Calculated properties

According to r2SCAN+rVV10, triclinic MnGeS3 [P-1, No. 2] has a formation energy of -0.66 eV per atom.
According to r2SCAN+rVV10, monoclinic AuSbS3 [C2/m, No. 12] has a formation energy of -0.11 eV per atom.
According to r2SCAN, rhombohedral intermetallic Co3Ni2Cu8 [R-3m, No. 166] has a formation energy of 0.03 eV per atom.
At the r2SCAN level, rhombohedral intermetallic ScNi4Al3 [R-3m, No. 166] shows a formation energy of -0.62 eV per atom.
At the r2SCAN+rVV10 level, rhombohedral niobium sulfide (Nb2S5) [R-3m, No. 166] shows a formation energy of -0.87 eV per atom.
At the r2SCAN level, Cu2NbO3 [Pca21] shows a formation energy of -1.78 eV per atom.
At the r2SCAN level, triclinic lanthanum titanium vanadium oxide (LaTiVO6) [P-1, No. 2] shows a formation energy of -3.27 eV per atom.
At the PBEsol level, orthorhombic intermetallic Co2Ni [Pnma, No. 62] shows a formation energy of -0.02 eV per atom.
At the r2SCAN level, monoclinic yttrium zinc tantalum nitride (Y2Zn2TaN5) [Cm, No. 8] shows a formation energy of -1.13 eV per atom.
At the r2SCAN+U level, orthorhombic barium monoferrite (BaFe2O4) [Cmc21, No. 36] shows a formation energy of -2.17 eV per atom.
According to r2SCAN+rVV10, monoclinic yttrium copper oxide (YCu5O4) [P2/c, No. 13] has a formation energy of -1.31 eV per atom.
According to PBEsol, orthorhombic intermetallic MgCoAl [Imma, No. 74] has a formation energy of -0.21 eV per atom.
According to r2SCAN+rVV10, monoclinic palladium copper antimonide (PdCu2Sb2) [P21/m, No. 11] has a formation energy of -0.14 eV per atom.
According to r2SCAN, hexagonal tantalum molybdenum carbide (Ta2MoC2) [P63/mmc, No. 194] has a formation energy of -0.38 eV per atom.
At the HSE06+D3 level, V2MoO7 [P21] shows a formation energy of -2.21 eV per atom.
At the r2SCAN+rVV10 level, trigonal MnAl3PS4 [P3m1, No. 156] shows a formation energy of -1.02 eV per atom.